[r²SCAN] MnCo in P4/nmm, No. 129: crystal density = 7.69 g/cc, energy above the lowest-energy combination of other phases = 63 meV/atom, atomisation energy per atom = 4.10 eV/atom, D(EF) = 0.48 per eV per atom
[r2SCAN+U] NiHf2O6 in P21212: magnetic moment = 0.0 μB per atom